DFT results

Within HISS, N on Si's site with added H near the interface of nitrided SiO2 on Si(001) (2.6 Å into the Si from interface 1) (remark: one site in one model; one charge is only metastable; includes a wider rearrangement of the stack; the same calculation in HSE06 missed its lab check) is found to have an E(-1/-2) − EV, with EV of Si of 1.77 eV.